{"formula": "rhombohedral GaAlO3(0001) surface", "sg": "R-3", "case": "film 17.7 angstroms in thickness", "xc": "HSE06@PBE", "ionisation energy [eV]": 7.93}
{"formula": "rhombohedral KNaSb2O6", "sg": "R3", "xc": "PBE", "remark": "doubtful: it includes the strain energy of another functional's geometry", "formation energy [eV per atom]": -1.44}
{"formula": "KSbSe2", "sg": "P2/c", "case": "Te substituting for Se (site 2 of 2), 1 in 16", "xc": "MACE-MPA-0 (machine-learned potential)", "substitution energy [eV]": 0.40}
{"formula": "monoclinic LaYNb2O8", "sg": "P2", "xc": "r2SCAN", "volume [Å³ per atom]": 13.0}
{"formula": "L12 Fe3Pt", "sg": "Pm-3m", "xc": "PBEsol", "electronic density of states near the Fermi level (within about 0.4 eV) [states/eV per atom]": 1.130, "spin polarization P close to the Fermi level [%]": -47.49, "maximum atom-resolved spin moment [μ_B]": 2.666, "expt.": "ordered moment 2.7 μB (ordered fcc, for Fe)"}
{"formula": "tetragonal LaPb3", "sg": "P4/mmm", "case": "neutral H(i) center, (001) biaxial strain ε = +1%, 32-atom cell, La-rich limit", "xc": "r2SCAN", "remark": "doubtful: it includes the strain energy of another functional's geometry", "energy of formation [eV]": 0.78}
{"formula": "Pb6Sn4Se3STe6", "sg": "C2", "xc": "HSE06", "remark": "doubtful: it includes the strain energy of another functional's geometry", "excess enthalpy over a mechanical mixture of Imm2 Pb3Sn2Se2Te3 and Imm2 Pb3Sn2S2Te3 [meV/atom]": 0.355}
{"formula": "hexagonal YAuGe(11-20) surface", "sg": "P6_3mc", "case": "film 8.9 angstroms in thickness", "xc": "r2SCAN", "ionisation energy [eV]": 3.85}